Computed values

fluorine-terminated TiN(111) with fluorine on every site that the next nitrogen layer would occupy, reaction Ru(dmbd)(CO)3 → Ru(dmbd)(CO)2* + CO (Ru(dmbd)(CO)3 = tricarbonyl(2,3-dimethylbutadiene)ruthenium), 0.93 nm² supercell; r2SCAN+rVV10; Bader charge of the reacting F atom at the transition state: -0.81 e; Bader charge of the reacting Ru atom at the transition state: 0.79 e; Bader charge of the reacting C atom at the transition state: 1.18 e
clean (0001) surface of ruthenium, reaction Ru(EtCp)2 → C14H17Ru* + H* (by C-H scission; Ru(EtCp)2 = bis(ethylcyclopentadienyl)ruthenium) at a full inhibitor layer of 1-hexene (bound by BuCHCH2 → C6H11* + ½ H2; 4.4 per nm²), A = 1.57 nm², P = 10 Pa; transition-state theory on optB88-vdW//r2SCAN+rVV10 (remark: not checked against measurements; assumes that the H is carried off; with estimated vibrations); log10 of the net rate per site in s⁻¹, ignoring competing reactions (150 °C): -14.3; log10 of the net rate per site in s⁻¹, ignoring competing reactions (250 °C): -11.9; log10 of the net rate per site in s⁻¹, ignoring competing reactions (350 °C): -10.2
amorphous MoO₃ with an OH density of 4.1 nm⁻², as a model of native Mo oxide, reaction MoCl5 → MoCl4* + Cl* at a full inhibitor layer of butylphosphonic acid (bound by BuPO3H2 + OH* → PC4H10O3* + H2O; 3.4 per nm²), A = 1.46 nm², P = 10 Pa; transition-state theory on optB88-vdW//r2SCAN+rVV10 (remark: not checked against measurements; a lower path may exist; a product has no bond to the surface, and might desorb; a structure isn't fully relaxed; a surface atom is drawn up, over an unknown barrier; from a constrained structure, not a true saddle; may be too low, as electrons probably enter the slab's coarsely sampled conduction band; one patch of a glass that a learned potential made; the product can fall back, so it assumes a further step that takes 1 s; with estimated vibrations); log10 of the net rate per site in s⁻¹, ignoring competing reactions (250 °C): 2.3; log10 of the net rate per site in s⁻¹, ignoring competing reactions (400 °C): -1.2; log10 of the net rate per site in s⁻¹, ignoring competing reactions (550 °C): -3.5
wurtzite CoO(0001) with 5.7 bridging OH per nm² (a model of cobalt's native oxide), reaction O-H* + HfCp2Me2 → O-Hf(C5H5)Me2* + CpH (HfCp2Me2 = bis(cyclopentadienyl)dimethylhafnium), 1.40 nm² cell, gas at 10 Pa; transition-state theory on r2SCAN+rVV10 (remark: this method missed its lab check on sticking probabilities; a lower path may exist; with estimated vibrations); log10 of the net rate per site in s⁻¹, ignoring competing reactions (150 °C): -2.4; log10 of the net rate per site in s⁻¹, ignoring competing reactions (250 °C): -2.2; log10 of the net rate per site in s⁻¹, ignoring competing reactions (350 °C): -2.0; log10 of the net rate per site in s⁻¹, ignoring competing reactions (450 °C): -1.9
bare cubic TaN(100), distorted, inhibitor layer of aniline (bound by aniline → C6H6N* + ½ H2), 1.54 nm² cell; RPBE//r2SCAN+rVV10 (remark: r2SCAN+rVV10 missed its lab check on layers' densities and losses; its electronic state is in doubt); reaction energy per added molecule (from 0 to 0.6 per nm²): -0.54 eV
clean (110) surface of tungsten, full inhibitor layer of (tert-butyl)(dimethylamino)dimethylsilane (bound by SiMe2(tBu)(NMe2) → SiC8H20N* + ½ H2), A = 1.48 nm², θ = 2.0 molecules nm⁻²; r2SCAN+rVV10 (remark: its electronic state is in doubt); mean length of the C-W bonds to the surface: 2.38 Å; mean length of the N-W bonds to the surface: 2.40 Å; mean Bader charge of a molecule's largest adsorbed fragment: -0.66 e; change in the cell's dipole moment from the uninhibited surface (positive if its positive end points outward): 1.55 e Å
dried non-crystalline SiO₂ featuring exposed, strained Si sites and free OH groups at an areal density of 1.4 nm⁻², reaction Ru(EtCp)2 → RuC14H17* + H* (Ru(EtCp)2 = bis(ethylcyclopentadienyl)ruthenium) at a full inhibitor layer of aniline (bound by aniline → C6H6N* + H*; 1.4 per nm²), A = 1.45 nm², P = 10 Pa; transition-state theory on HSE06-D3(BJ)//r2SCAN+rVV10 (remark: not checked against measurements; one patch of a glass that a learned potential made; the product can fall back, so it assumes a further step that takes 1 s; the slab has a lower form; with estimated vibrations); log10 of the net rate per site in s⁻¹, ignoring competing reactions (150 °C): -21.7; log10 of the net rate per site in s⁻¹, ignoring competing reactions (250 °C): -20.2; log10 of the net rate per site in s⁻¹, ignoring competing reactions (350 °C): -19.5
amorphous HfO₂ with 6.7 OH per 100 Å² of surface, reaction acetone → acetone* (bound by its C and its O), 1.19 nm² supercell; ωB97M-V//r2SCAN+rVV10 (remark: r2SCAN+rVV10 missed its lab check on barriers; one patch of a glass that a learned potential made); activation barrier (from the adsorbed state): 0.52 eV; transition-state energy (relative to the separated reactants): -0.59 eV
pristine (110) surface of NiAl, reaction [C6H6N]* + HfCl4 → Cl* + [C6H6N]HfCl3 at a full inhibitor layer of aniline (bound by aniline → C6H6N* + ½ H2; 4.3 per nm²), less one molecule per cell,, A = 0.92 nm², P = 10 Pa; transition-state theory on rev-vdW-DF2//r2SCAN+rVV10 (remark: not checked against measurements; from a constrained structure, not a true saddle; with estimated vibrations); log10 of the net rate per site in s⁻¹, ignoring competing reactions (150 °C): -0.3; log10 of the net rate per site in s⁻¹, ignoring competing reactions (250 °C): -0.3; log10 of the net rate per site in s⁻¹, ignoring competing reactions (350 °C): -0.2
clean (111) surface of copper, reaction C8H18O3P* + H2O → OctPO3H2 + OH* at a full inhibitor layer of octylphosphonic acid (bound by OctPO3H2 → PC8H18O3* + ½ H2; 5.4 per nm²), A = 1.48 nm², P = 10 Pa; transition-state theory on rev-vdW-DF2//r2SCAN+rVV10 (remark: r2SCAN+rVV10 missed its lab check on layers' densities and losses; a higher saddle may lie on the way; an unconfirmed saddle; includes a rearrangement of the surface; other bonds change too; with estimated vibrations); Arrhenius activation energy of the reaction from the adsorbed state (250 °C): 0.48 eV; log10 of the rate constant of the reaction from the adsorbed state in s⁻¹ (250 °C): 7.9
amorphous Al₂O₃ with 7.2 × 10¹⁴ F atoms/cm², HfCl4 adsorbed on a full inhibitor layer of aniline (bound by aniline → aniline*; 0.9 per nm²), 1.11 nm² supercell; transition-state theory on optB88-vdW//r2SCAN+rVV10 (remark: not checked against measurements; one patch of a glass that a learned potential made; the slab has a lower form; with estimated vibrations); Arrhenius activation energy of molecular desorption (250 °C): 1.29 eV; log10 of the rate constant of molecular desorption in s⁻¹ (150 °C): 2.7; log10 of the rate constant of molecular desorption in s⁻¹ (250 °C): 5.7; log10 of the rate constant of molecular desorption in s⁻¹ (350 °C): 7.7
OH-terminated hexagonal La₂O₃(0001) at a coverage of 10.0 OH nm⁻², reaction O-H* + MoF6 → O-MoF5* + HF (with that O pulled off the surface in the product's settled form), 1.20 nm² supercell; rev-vdW-DF2//r2SCAN+rVV10 (remark: not checked against measurements; the slab has a lower form; the surface has many forms, and lower ones may exist); reaction energy (from the separated reactants to the separated products): -1.99 eV; reaction energy (from the separated reactants to the separated products, with the surface annealed): -2.11 eV
Co(0001), with a full layer of H in fcc hollows, reaction MoCl5 → MoCl4* + Cl*, 0.84 nm² cell; optB88-vdW//r2SCAN+rVV10 (remark: r2SCAN+rVV10 missed its lab check on barriers; the saddle may be that of another motion); transition-state energy (relative to the separated reactants): 0.03 eV
bare NiSi(010) slab cut from the Pnma cell with b as its shortest edge, reaction [C4H9S]* + Ru(EtCp)2 → EtCp* + [C4H9S]Ru(EtCp) (Ru(EtCp)2 = bis(ethylcyclopentadienyl)ruthenium) at a full inhibitor layer of butanethiol (bound by BuSH → C4H9S* + H*; 4.4 per nm²), less one molecule per cell,, 1.13 nm² supercell; rev-vdW-DF2//r2SCAN+rVV10 (remark: not checked against measurements; the reference layer relaxed to a lower form; the slab has a lower form); reaction energy (from the separated reactants to the separated products): 2.44 eV
disordered RuO2 layer on Ru(0001), with 3.8 OH per nm² (a model of ruthenium's native oxide), carrying the product of O-H* + MoO2Br2 → O-MoO2Br* + HBr, reaction MoO2Br* + H2 → MoHOBr(OH)*, 1.57 nm² supercell; r2SCAN+rVV10 (remark: one patch of a glass that a learned potential made); Bader charge of the reacting Mo atom at the transition state: 2.49 e; Bader charge of the reacting O atom at the transition state: -1.03 e
bare TiC(100), reaction Ru(tmm)(CO)3 → Ru(tmm)(CO)2* + CO* (Ru(tmm)(CO)3 = tricarbonyl(trimethylenemethane)ruthenium), 1.21 nm² cell; RPBE//r2SCAN+rVV10 (remark: not checked against measurements); reaction energy (from the separated reactants to the adsorbed products, with the surface annealed): 1.18 eV